[PBEsol] intermetallic Mg12PdIn3 (P4/mmm), neutral boron interstitial defect (B_i), 32-atom cell, μi = μi(pure element): E_form = 1.31 eV
[r2SCAN] Ba2Ru7O18 (barium ruthenium oxide) (P-1), oxygen-site sulfur (S_O) (site 8 of 9), 1 of 18 replaced (remark: doubtful): lattice constant a = 6.859 Å, unit-cell parameter b = 7.187 Å, lattice parameter c = 7.612 Å, mean distance between the dopant and its 2 nearest neighbours = 2.269 Å, atomic volume change ΔΩ/Ω0 = 3.227 %
[LDA] Y3PdZn3Si2 (yttrium palladium zinc silicide) (P31m), neutral zinc on the silicon site (Zn_Si), 27-atom cell, μi = μi(pure element) (remark: doubtful: it includes the strain energy of another functional's geometry): E_form = 1.05 eV
[HSE06] SrMg4 (I4/m), (110) surface, 5.1 Å film: vacuum work function = 3.61 eV
[r2SCAN] Be3HgMgZnTe6 (Cm) (remark: doubtful): me* = 0.44 mₑ
[r2SCAN+rVV10] InAlB4N6 (P3m1), Zn substituting for Al, 1 in 4: energy of substitution = 3.28 eV
[r2SCAN] CsCaI3 (R-3c): calculated minimum direct band gap = 4.370 eV
[PBEsol] CsSnFBr2(010) surface (P21/m), 8.7 Å thick film: surface energy = 0.17 J/m^2